compound  system  method  remark  result
homogeneous gas-phase protolytic reaction between TiBr$_{4}$ and PH$_{3}$ producing Ti(PH$_{2}$)Br$_{3}$ and HBr  -  PW6B95-D3(BJ)//ωB97X-D3(BJ)  the same calculation in ωB97M-V missed its lab check on activation energies  activation enthalpy ΔH‡ at 298 K for the singlet pathway from isolated reactants 141.0 kJ mol⁻¹
gas-phase protolytic ligand exchange between WCl$_{6}$ and CH$_{3}$C(O)OH forming W(CH$_{3}$C(O)O)Cl$_{5}$ and HCl  -  PBE0-D3(BJ)//ωB97X-D3(BJ)  the same calculation in ωB97M-V missed its lab check on activation energies; part of the path wasn't followed, so the barrier may be higher  activation enthalpy ΔH‡ at 298 K for the singlet pathway from isolated reactants 78.4 kJ mol⁻¹
homogeneous gas-phase protolytic reaction between Ga(C$_{2}$H$_{5}$)(CH$_{3}$O)$_{2}$ and CH$_{3}$OH producing Ga(CH$_{3}$O)$_{3}$ and C$_{2}$H$_{6}$  -  r²SCAN-D4//ωB97X-D3(BJ)  the same calculation in ωB97M-V missed its lab check on activation energies  activation enthalpy ΔH‡ at 298 K for the singlet pathway from isolated reactants 44.5 kJ mol⁻¹
metathesis reaction SiHBr$_{3}$ + SiH$_{4}$ → SiH$_{2}$Br$_{2}$ + SiH$_{3}$Br in the gas phase  -  ωB97M-V//ωB97X-D3(BJ)  not checked against measurements  activation enthalpy ΔH‡ at 298 K for the singlet pathway from isolated reactants 184.4 kJ mol⁻¹
gas-phase reaction of Pt(CH$_{3}$)$_{2}$(CO) with N$_{2}$H$_{4}$ giving the oxidative-addition product Pt(CH$_{3}$)$_{2}$(NH$_{2}$)$_{2}$(CO)  -  CCSD(T)//ωB97X-D3(BJ)  the same calculation in ωB97M-V missed its lab check on activation energies; spin-contaminated; its basis overbinds saddles with such heavy atoms, so the barrier is probably too low  activation enthalpy ΔH‡ at 298 K for the singlet pathway from isolated reactants 112.1 kJ mol⁻¹
metathesis reaction W(CH$_{3}$)$_{3}$Cl$_{3}$ + Al(CH$_{3}$)$_{3}$ → W(CH$_{3}$)$_{4}$Cl$_{2}$ + Al(CH$_{3}$)$_{2}$Cl in the gas phase  -  PW6B95-D3(BJ)//ωB97X-D3(BJ)  not checked against measurements  activation enthalpy ΔH‡ at 298 K for the singlet pathway from isolated reactants -43.2 kJ mol⁻¹
homogeneous gas-phase protolytic reaction between MoO$_{2}$Br$_{2}$ and PH$_{3}$ producing MoO$_{2}$(PH$_{2}$)Br and HBr  -  r²SCAN-D4//ωB97X-D3(BJ)  the same calculation in ωB97M-V missed its lab check on activation energies  activation enthalpy ΔH‡ at 298 K for the singlet pathway from isolated reactants 108.9 kJ mol⁻¹
gas-phase reaction Hf(MeCp)2(CH3)2 + Si(OH)(CH3)(OSiH3)2 → Hf(OSi(CH3)(OSiH3)2)(MeCp)(CH3)2 + MeCpH  second reactant: a molecular model of a silanol beside a methyl; surface modeled: a low-k organosilicate; MeCpH: 1-methylcyclopentadiene  PBE0-D3(BJ)//ωB97X-D3(BJ)  not checked against measurements; part of the path wasn't followed, so the barrier may be higher  activation enthalpy ΔH‡ at 298 K for the singlet pathway from isolated reactants 41.1 kJ mol⁻¹
homogeneous gas-phase protolytic reaction between ZrCl$_{2}$I$_{2}$ and HI producing ZrClI$_{3}$ and HCl  -  r²SCAN-D4//ωB97X-D3(BJ)  the same calculation in ωB97M-V missed its lab check on activation energies  activation enthalpy ΔH‡ at 298 K for the singlet pathway from isolated reactants 22.7 kJ mol⁻¹
gas-phase reaction Ru(C2H5)Cp(CO)2 + Si(NH2)(OSiH3)3 → Ru(NH2)Cp(CO)2 + Si(OSiH3)3(CH2CH3)  second reactant: a molecular model of an amino group on oxide; surface modeled: silicon oxynitride  PW6B95-D3(BJ)//ωB97X-D3(BJ)  not checked against measurements; part of the path wasn't followed, so the barrier may be higher  activation enthalpy ΔH‡ at 298 K for the singlet pathway from isolated reactants 225.1 kJ mol⁻¹
gas-phase reaction SiHCl$_{3}$ + Si(CH$_{3}$)$_{3}$(N(CH$_{3}$)$_{2}$) → SiCl$_{3}$N(CH$_{3}$)$_{2}$ + SiH(CH$_{3}$)$_{3}$  -  PBE0-D3(BJ)//ωB97X-D3(BJ)  not checked against measurements  activation enthalpy ΔH‡ at 298 K for the singlet pathway from isolated reactants 88.2 kJ mol⁻¹
the gas-phase abstraction Ni(tmeda)Cl2 + F → Ni(CH3N(CH2)CH2CH2N(CH3)CH3)Cl2 + HF  tmeda: tetramethylethylenediamine  PBE0-D3(BJ)//ωB97X-D3(BJ)  the same calculation in ωB97M-V missed its lab check on activation energies; spin-contaminated; part of the path wasn't followed, so the barrier may be higher  activation enthalpy at 298 K relative to the separated reactants on the doublet surface -64.2 kJ mol⁻¹
gas-phase ligand exchange Cu(dmap)2 + Al(CH3)2Cl → Cu(dmap)Cl + Al(dmap)(CH3)2  dmap: 1-dimethylamino-2-propoxide  r²SCAN-D4//ωB97X-D3(BJ)  not checked against measurements; the saddle lies below the separated products  activation enthalpy at 298 K relative to the separated reactants on the doublet surface -93.2 kJ mol⁻¹
the gas-phase protolysis Ta(CH3)3Cl2 + HCOOH → Ta(HCOO)(CH3)2Cl2 + CH4  -  PBE0-D3(BJ)//ωB97X-D3(BJ)  the same calculation in ωB97M-V missed its lab check on activation energies  activation enthalpy ΔH‡ at 298 K for the singlet pathway from isolated reactants 3.5 kJ mol⁻¹
gas-phase abstraction Rh(MeCp)(chd) + CH3 → Rh(cyclo[CH2CHCHCHCHCH])(MeCp) + CH4  chd: 1,3-cyclohexadiene  r²SCAN-D4//ωB97X-D3(BJ)  the same calculation in ωB97M-V missed its lab check on activation energies  activation enthalpy at 298 K relative to the separated reactants on the doublet surface 11.8 kJ mol⁻¹
homogeneous gas-phase protolytic reaction between SnClI$_{3}$ and HI producing SnI$_{4}$ and HCl  -  ωB97M-V//ωB97X-D3(BJ)  this method missed its lab check on activation energies  activation enthalpy ΔH‡ at 298 K for the singlet pathway from isolated reactants 86.6 kJ mol⁻¹